Computed values

Sr₂TlAtO₆ in R3, No. 146
functional: r²SCAN
Vzz(Tl): 4.36 ×10²¹ V/m²
Tl-site field-gradient asymmetry parameter: 0.00
Vzz(At): -1.57 ×10²¹ V/m²
At-site field-gradient asymmetry parameter: 0.00

RuFe₂MgC in P4/mmm, No. 123
functional: r²SCAN
Vzz(Mg): 1.03 ×10²¹ V/m²
Mg-site field-gradient asymmetry parameter: 0.49
magnitude of the Mg quadrupole coupling constant: 4.95 MHz
highest ν_NQR(Mg): 1.42 MHz
Vzz(Fe): -12.3 ×10²¹ V/m²
Fe-site field-gradient asymmetry parameter: 0.53

CeCs₂Cl₄F₂ in C2/m, No. 12
functional: r2SCAN+rVV10
Vzz(Cs): 4.62 ×10²¹ V/m²
Cs-site field-gradient asymmetry parameter: 0.51
magnitude of the Cs quadrupole coupling constant: 0.383 MHz
highest ν_NQR(Cs): 0.080 MHz
Vzz(Ce): -19.5 ×10²¹ V/m²
Ce-site field-gradient asymmetry parameter: 0.13

CrMo₃ in Cmmm, No. 65
functional: r²SCAN
Vzz(Cr): 2.05 ×10²¹ V/m²
Cr-site field-gradient asymmetry parameter: 0.39
magnitude of the Cr quadrupole coupling constant: 7.42 MHz
highest ν_NQR(Cr): 3.81 MHz

CdYLiBr₆ in P3̄1c, No. 163
functional: r2SCAN+rVV10
Vzz(Li): -0.013 ×10²¹ V/m²
Li-site field-gradient asymmetry parameter: 0.00
magnitude of the Li quadrupole coupling constant: 0.012 MHz
highest ν_NQR(Li): 0.006 MHz
Vzz(Y): 0.23 ×10²¹ V/m²
Y-site field-gradient asymmetry parameter: 0.00

AsP in C2/m
functional: r2SCAN+rVV10
Vzz(As): -9.50 ×10²¹ V/m²
As-site field-gradient asymmetry parameter: 0.40
magnitude of the As quadrupole coupling constant: 71.5 MHz
highest ν_NQR(As): 36.7 MHz
Vzz(P): -6.92 ×10²¹ V/m²
P-site field-gradient asymmetry parameter: 0.19

ScY₃O₆ in Ia3̄, No. 206
functional: r²SCAN
Vzz(Y): -7.87 ×10²¹ V/m²
Y-site field-gradient asymmetry parameter: 0.98
Vzz(Sc): 4.18 ×10²¹ V/m²
Sc-site field-gradient asymmetry parameter: 0.00
magnitude of the Sc quadrupole coupling constant: 22.3 MHz
highest ν_NQR(Sc): 4.77 MHz

Rh₅Hf₂P in Pbam, No. 55
functional: r²SCAN
Vzz(Hf): -8.18 ×10²¹ V/m²
Hf-site field-gradient asymmetry parameter: 0.03
magnitude of the Hf quadrupole coupling constant: 667 MHz
highest ν_NQR(Hf): 143 MHz
Vzz(P): 4.20 ×10²¹ V/m²
P-site field-gradient asymmetry parameter: 0.30